1. orthorhombic Hg₄Se₄TeZn(100) (space group Imm2), t_film = 8.6 Å: SCAN+rVV10 ionization potential (IP) 5.48 eV
2. ZrSi2O6 (space group C2/c), (001) surface, 7.6 Å film: DFT-PBEsol ionization potential (IP) 6.61 eV